DFT results

monoclinic ZrO2 [P21/c], Be on Zr's site, charge -1, spin 1/2, about C1 symmetry, nucleus: Zr with 7 O at 2.03 to 2.29 Å, 4.25 Å from the atom with the most spin by r²SCAN on HSE06 geometries (remark: this charge is never the stable one) -> ⁹¹Zr nuclear quadrupole coupling constant (NQCC) 24.7 MHz, ∫(ρ↑ − ρ↓) dV over the atom's Voronoi cell 0.008 electrons
ZrHfO4 [Pc], Mn_Hf center, polar orthorhombic phase, Hf and Zr in alternate (001) planes, charge -1, spin 2, about C1 symmetry, nucleus: Zr with 7 O at 2.04 to 2.25 Å, 3.37 Å from the atom with the most spin by DD-PBE0 on HSE06 geometries (remark: not checked against measurements) -> ⁹¹Zr nuclear quadrupole coupling constant (NQCC) -22.8 MHz